Simulation summary

Calculations on trigonal CdSb2O6 in P-31m, #162 (temperature: 600 K) with DFT (r2SCAN) yield a phonon frequency below which 50% of the heat is carried of 74 1/cm and a phonon frequency below which 90% of the heat is carried of 301 1/cm.
Calculations on CuNiF4 in P21/c (at 600 K) with r2SCAN+U yield a phonon frequency below which 50% of the heat is carried of 79 1/cm and a phonon frequency below which 90% of the heat is carried of 209 1/cm.
Calculations on monoclinic ordered ZnSnSb0.5P1.5 in C2, #5 (temperature: 300 K) with r2SCAN+rVV10 yield a phonon frequency below which 50% of the heat is carried of 46 1/cm and a phonon frequency below which 90% of the heat is carried of 86 1/cm.
With DFT (r2SCAN), we obtain for Ca2Pd3O8 in R-3m (at 600 K) a phonon frequency below which 50% of the heat is carried of 84 1/cm and a phonon frequency below which 90% of the heat is carried of 213 1/cm.
Calculations on Ag2GeO3 in P212121 (at 300 K) with DFT (r2SCAN) yield a phonon frequency below which 50% of the heat is carried of 35 1/cm and a phonon frequency below which 90% of the heat is carried of 182 1/cm.
Calculations on trigonal SrSbAsO6 in P312, #149 (temperature: 600 K) with DFT (r2SCAN) yield a phonon frequency below which 50% of the heat is carried of 79 1/cm and a phonon frequency below which 90% of the heat is carried of 231 1/cm.
Calculations on monoclinic Ba2Cu2HfS5 in C2/m, #12 (temperature: 300 K) with DFT (r2SCAN) yield a phonon frequency below which 50% of the heat is carried of 46 1/cm and a phonon frequency below which 90% of the heat is carried of 99 1/cm.
Calculations on monoclinic ZnCoO3 in C2/c, #15 (temperature: 300 K) with r2SCAN+U yield a phonon frequency below which 50% of the heat is carried of 58 1/cm and a phonon frequency below which 90% of the heat is carried of 124 1/cm.